Relaxed structures from a DFT study of the gas-phase oxidative addition Rh(hfac)(CO) + SiH2Cl2 → Rh(SiH2Cl)(hfac)Cl(CO); hfac: hexafluoroacetylacetonate

They can include metastable forms and fragments. Learned potentials proposed many of the starting structures.

A free molecule (6 C, 2 Cl, 6 F, 3 H, 3 O, 1 Rh and 1 Si atoms, singlet), relaxed in ωB97X-D3(BJ):
22
pbc="F F F"
Rh -1.148 1.294 -0.671
C -1.144 3.169 -0.581
O -1.133 4.3 -0.544
Cl -2.214 1.424 -2.697
O -0.205 1.161 1.12
C 0.309 0.106 1.577
C 0.258 -1.19 1.05
H 0.776 -1.989 1.574
C -0.472 -1.499 -0.1
O -1.131 -0.722 -0.846
C -0.537 -2.967 -0.578
F 0.183 -3.788 0.202
F -0.065 -3.06 -1.828
F -1.807 -3.393 -0.569
C 1.068 0.349 2.902
F 1.622 -0.772 3.386
F 0.222 0.829 3.825
F 2.041 1.249 2.713
Si 0.392 1.388 -2.369
H 0.369 0.211 -3.247
H 0.472 2.695 -3.042
Cl 2.146 1.204 -1.276

The reactants' complex (6 C, 2 Cl, 6 F, 3 H, 3 O, 1 Rh and 1 Si atoms, singlet), relaxed in ωB97X-D3(BJ):
22
pbc="F F F"
Rh -0.194 1.259 1.38
C -0.273 2.961 2.09
O -0.325 4.015 2.526
O -0.152 -0.639 0.631
C 0.24 -0.942 -0.533
C 0.72 -0.095 -1.526
H 1.02 -0.523 -2.479
C 0.831 1.299 -1.35
O 0.543 1.993 -0.347
C 1.364 2.154 -2.524
F 1.717 1.407 -3.583
F 0.422 3.019 -2.926
F 2.44 2.853 -2.136
C 0.159 -2.457 -0.81
F -1.085 -2.905 -0.557
F 1.004 -3.117 -0.001
F 0.462 -2.775 -2.075
Cl -2.909 -2.274 4.192
Si -1.742 -1.604 2.659
H -2.593 -1.354 1.494
H -0.61 -2.523 2.513
Cl -1.038 0.249 3.364
